Computed values

According to transition-state theory on rev-vdW-DF2//r²SCAN+rVV10, the reaction [C4H10O3P]* + Ru(PhEt)(Et-chd) → [C4H10O3P]Ru(PhEt)* + Et-chd (Ru(PhEt)(Et-chd) = (1-ethyl-1,4-cyclohexadiene)(ethylbenzene)ruthenium) at a full inhibitor layer of butylphosphonic acid (bound by BuPO3H2 + OH* → PC4H10O3* + H2O; 0.7 per nm²) on methylated amorphous SiO$_2$ with 2.8 Si-CH$_3$/nm² and 1.4 OH/nm² (model of SiOCH) (in-plane cell area 1.45 nm², pressure of the gas 10 Pa) (remark: not checked against measurements; from a constrained structure, not a true saddle; one patch of a glass that a learned potential made; the constraint may raise the top; the products lie above the transition state; the slab may have a lower form; with estimated vibrations) has a base-10 logarithm of the unimolecular rate constant from the adsorbed state in s⁻¹ at 250 °C of -15.3.